HSE run on nickel osmium fluoride (NiOsF6) [R-3, No. 148] finished: sizes of the largest moments within atomic spheres (Ni) = 1.75 μB, sizes of the largest moments within atomic spheres (Os) = 1.05 μB
HSE run on potassium osmium oxide (K5OsO6) [C2/m, No. 12] finished: sizes of the largest moments within atomic spheres (Os) = 0.42 μB
HSE run on francium sodium uranium chloride (Fr2NaUCl6) [Fm-3m, No. 225] finished: sizes of the largest moments within atomic spheres (U) = 2.71 μB
HSE run on potassium manganese chloride (KMn2Cl6) [C2/m, No. 12] finished: sizes of the largest moments within atomic spheres (Mn) = 4.17 μB
HSE run on MnGa2TeO8 [Cmmm] finished: sizes of the largest moments within atomic spheres (Mn) = 2.63 μB
HSE run on scandium vanadium oxide (Sc2V4O9) [P2/c, No. 13] finished: sizes of the largest moments within atomic spheres (V) = 1.52 μB
HSE run on iron titanium chloride (Fe2TiCl8) [C2/m, No. 12] finished: sizes of the largest moments within atomic spheres (Fe) = 3.45 μB
HSE run on K3CaMn2Br9 [P-3m1] finished: sizes of the largest moments within atomic spheres (Mn) = 4.51 μB
HSE run on Ti2V4C3S3 [C2/c] finished: sizes of the largest moments within atomic spheres (V) = 1.25 μB
HSE run on lithium cobalt aluminum fluoride (LiCoAlF6) [P42nm, No. 102] finished: sizes of the largest moments within atomic spheres (Co) = 2.66 μB
HSE run on cesium lead cobalt fluoride (Cs2PbCo3F12) [P-1, No. 2] finished: sizes of the largest moments within atomic spheres (Co) = 3.16 μB, sizes of the largest moments within atomic spheres (F) = 0.14 μB
HSE run on 6H-BaFeO3 [P63/mmc] finished: sizes of the largest moments within atomic spheres (Fe) = 3.85 μB